Computed values

| crystal | space group | case | theory | remark | result |
|---|---|---|---|---|---|
| CoIr2W | #38 | - | WC | - | density of states within about 0.2 eV of the Fermi level 0.683 states/eV per atom; spin polarisation near the Fermi level 5.50 %; largest spin moment on one atom 0.644 μB |
| PtLi4O4 | #87 | - | DFT-PBEsol | - | density of states within about 0.2 eV of the Fermi level 0.802 states/eV per atom |
| Gd3SbO3 | #12 | external pressure of 5 GPa | DFT-HSE06 | not the ground state | computed band gap 0.85 eV |
| Mn2LaSr2O7 | #107 | spin polarisation off | DFT-r2SCAN | - | density of states within about 0.4 eV of the Fermi level 0.806 states/eV per atom; energy relative to the ferromagnetic start 1972 meV per Mn atom |